Calculations on Rb3InP2 in Ibam with DFT-PBEsol yield a softest optical mode frequency at q = 0 (negative if unstable) of 41.13 cm-1.
With rVV10, we obtain for SnS2 in R-3m (biaxially strained by +0.8% in the (0001) plane) a softest optical mode frequency at q = 0 (negative if unstable) of 25.40 cm-1.
With DFT-r2SCAN, we obtain for NiIr3 in Pm-3m a softest optical mode frequency at q = 0 (negative if unstable) of 116.1 cm-1.
With PET-MAD-S 1.6 (machine-learned potential), we obtain for Ti2Sn in P63/mmc a softest optical mode frequency at q = 0 (negative if unstable) of 108.9 cm-1.
With DFT-PBEsol, we obtain for KLaS2 in R-3m (-3% uniaxial strain along [1-100]) a softest optical mode frequency at q = 0 (negative if unstable) of 94.43 cm-1, a one-third of the trace of the high-frequency dielectric tensor of 4.897 and a long-wavelength index of refraction (isotropic average) of 2.213.
With DFT-r2SCAN, we obtain for Ba3Sr4O7 in Immm (-3.6% uniaxial strain along [001], other dimensions held) a softest optical mode frequency at q = 0 (negative if unstable) of 56.88 cm-1, a one-third of the trace of the high-frequency dielectric tensor of 3.728 and a long-wavelength index of refraction (isotropic average) of 1.931.
With DFT-PBEsol, we obtain for Hf2AlC MAX phase in P63/mmc a softest optical mode frequency at q = 0 (negative if unstable) of 53.02 cm-1.
With DFT-r2SCAN, we obtain for La4BiAsSb2 in P2/m a softest optical mode frequency at q = 0 (negative if unstable) of 59.46 cm-1.
Calculations on RbBrF2 in R-3m (biaxially strained by -1.5% in the (0001) plane) with DFT-r2SCAN yield a softest optical mode frequency at q = 0 (negative if unstable) of 70.00 cm-1, a one-third of the trace of the high-frequency dielectric tensor of 2.121, a long-wavelength index of refraction (isotropic average) of 1.456 and a birefringence (ne − no) of 0.205.
Calculations on LiScPb2O6 in R3 (+1.6% strain along [11-20], no Poisson relaxation) with DFT-r2SCAN yield a softest optical mode frequency at q = 0 (negative if unstable) of 119.8 cm-1, a one-third of the trace of the high-frequency dielectric tensor of 5.643 and a long-wavelength index of refraction (isotropic average) of 2.376.
Calculations on PbMg2S2Se in Cmc21 with DFT-PBEsol yield a softest optical mode frequency at q = 0 (negative if unstable) of 45.28 cm-1.
Calculations on SrLaGa4 in I-4m2 with DFT-PBEsol yield a softest optical mode frequency at q = 0 (negative if unstable) of 59.54 cm-1.
Calculations on Al3GaO4 in P1 (under uniaxial strain of +2.4% in the [001] direction) with DFT-PBEsol yield a softest optical mode frequency at q = 0 (negative if unstable) of 145.8 cm-1, a one-third of the trace of the high-frequency dielectric tensor of 4.319 and a long-wavelength index of refraction (isotropic average) of 2.078.
With DFT-PBEsol, we obtain for BaCa3Zn2 in P4mm (fixed BaSr3Zn2 cell) a softest optical mode frequency at q = 0 (negative if unstable) of 34.20 cm-1.
Calculations on YOF in F-43m (fixed LaOF cell) with DFT-PBEsol yield a softest optical mode frequency at q = 0 (negative if unstable) of 106.8 cm-1.
Calculations on HgZn2CdSSe3 in Cm (+1.5% biaxial strain in the (001) plane, other dimensions held) with DFT-HSE06 yield a softest optical mode frequency at q = 0 (negative if unstable) of 32.33 cm-1.